According to RPBE on rev-vdW-DF2 geometries, one Li atom on free-standing pristine monolayer 1H-NbS2 (remark: not checked against measurements) has a ΔE‡ for passage through the sheet, relative to the landing site of 4.26 eV. At the r2SCAN+rVV10 level, single Rh atom on freestanding 1T-SnS2 monolayer with two S vacancies at nearest sites on opposite faces (remark: not checked against measurements) shows a ΔE‡ for passage through the sheet, relative to the landing site of 2.23 eV. According to HSE06+rVV10 on r2SCAN+rVV10 geometries, one Mo adatom on freestanding perfect 1H-WSe2 monolayer with the in-plane lattice expanded by 4% biaxially (remark: not checked against measurements; may not be converged; a trap on the path costs more to leave; assumes that the spin changes freely) has a ΔE‡ for passage through the sheet, relative to the landing site of 0.47 eV. At the r2SCAN+rVV10 level, one Ag adatom on freestanding perfect h-BN monolayer with the in-plane lattice expanded by 4% biaxially (remark: not checked against measurements) shows a ΔE‡ for passage through the sheet, relative to the landing site of 7.53 eV. At the rev-vdW-DF2 on r2SCAN+rVV10 geometries level, Ta single atom + V_S(top) in free-standing 1T-ZrS2 monolayer (remark: not checked against measurements; may not be converged; a trap on the path costs more to leave) shows a ΔE‡ for downward passage through the sheet, relative to the landing site on the upper face of 1.13 eV and a permeation barrier through the sheet from the lower side, relative to the adsorption site where the atom lands of 1.99 eV. At the rev-vdW-DF2 on r2SCAN+rVV10 geometries level, single Hf atom on freestanding 1T-PtSe2 monolayer with two Se vacancies at nearest sites on opposite faces (remark: not checked against measurements; a trap on the path costs more to leave) shows a ΔE‡ for passage through the sheet, relative to the landing site of 1.00 eV. At the RPBE on r2SCAN+rVV10 geometries level, Bi single atom + V_S(top) in free-standing 1T-PtS2 monolayer (remark: not checked against measurements; may not be converged) shows a ΔE‡ for downward passage through the sheet, relative to the landing site on the upper face of 2.70 eV and a permeation barrier through the sheet from the lower side, relative to the adsorption site where the atom lands of 1.40 eV. At the r2SCAN+rVV10 level, one Al atom on free-standing monolayer 1H-MoS2 with two S vacancies, one in each face and as close as they can be, at 4% biaxial tension (remark: not checked against measurements) shows a ΔE‡ for passage through the sheet, relative to the landing site of 1.32 eV. At the rev-vdW-DF2 on r2SCAN+rVV10 geometries level, one bismuth atom on a free-standing graphene sheet with a single carbon vacancy (remark: not checked against measurements) shows a ΔE‡ for passage through the sheet, relative to the landing site of 7.16 eV. At the r2SCAN+rVV10 level, single Cu atom on free-standing monolayer 1H-MoSe2 with a single Mo vacancy (remark: not checked against measurements; leaving the opening costs more) shows a ΔE‡ for passage through the sheet, relative to the landing site of 0.08 eV and a barrier to cross the sheet from its most stable binding site of 0.22 eV. At the RPBE on r2SCAN+rVV10 geometries level, K single atom on pristine 1H-phase MoSe2 monolayer, free-standing (remark: not checked against measurements) shows a ΔE‡ for passage through the sheet, relative to the landing site of 8.17 eV. According to RPBE on r2SCAN+rVV10 geometries, single Ta adatom on a free-standing pristine 1T-HfSe2 monolayer (remark: not checked against measurements) has a ΔE‡ for passage through the sheet, relative to the landing site of 1.30 eV. At the HSE06+rVV10 on r2SCAN+rVV10 geometries level, one Sb atom on suspended graphene with a V2 defect whose 4 dangling-bond atoms are exchanged alternately for N and O (remark: not checked against measurements) shows a ΔE‡ for passage through the sheet, relative to the landing site of 2.47 eV. According to RPBE on r2SCAN+rVV10 geometries, one Mo atom on free-standing monolayer 1H-MoSe2 with a vacancy of one Mo and all its six Se neighbours (remark: not checked against measurements; the empty opening is metastable; leaving the opening costs more) has a ΔE‡ for passage through the sheet, relative to the landing site of 0.84 eV and a barrier to cross the sheet from its most stable binding site of 0.89 eV. At the r2SCAN+rVV10 on rev-vdW-DF2 geometries level, one Au atom on free-standing pristine monolayer 1H-NbS2 (remark: not checked against measurements; noisy, as this method makes the sheet falsely magnetic) shows a ΔE‡ for passage through the sheet, relative to the landing site of 3.10 eV. According to RPBE on r2SCAN+rVV10 geometries, one rhenium atom on free-standing graphene with a single carbon vacancy whose 3 rim atoms are replaced by nitrogen (remark: not checked against measurements; a trap on the path costs more to leave; leaving the opening costs more) has a ΔE‡ for passage through the sheet, relative to the landing site of 2.10 eV.